Task: estimate the DFT-r2SCAN result for ordered VW$_{0.5}$Mo$_{0.5}$ [Fm$\bar{3}$m, no. 225].
Answer: formation energy per atom -0.10 eV/atom

Q: What does DFT-HSE06 give for CdSr$_{3}$O$_{4}$ [Pm$\bar{3}$m, no. 221]?
A: The formation energy per atom is -2.30 eV/atom.

Task: estimate the DFT-HSE06 result for SnHgCuAgTe$_{4}$ [I$\bar{4}$, no. 82].
Answer: formation energy per atom -0.26 eV/atom

Task: estimate the DFT-r2SCAN result for Al$_{16}$Rh$_{7}$Zr$_{6}$ [Fm$\bar{3}$m, no. 225].
Answer: formation energy per atom -0.90 eV/atom